formula  space group  system  functional  a_iso(¹⁴N) [MHz]  ¹⁴N anisotropic hyperfine constant b (A∥ = a + 2b) [MHz]  e²Qq/h (¹⁴N) [MHz]  site spin magnetisation (Voronoi-cell integration) [electrons]
wurtzite AlN  P63mc  C on N's site next to O on N's site, charge +1, spin 1/2, about C1 symmetry, nucleus: N with 4 Al at 1.86 to 1.94 Å, 3.08 Å from the atom with the most spin  DD-PBE0 on HSE06 geometries  6.25  2.92  0.39  0.053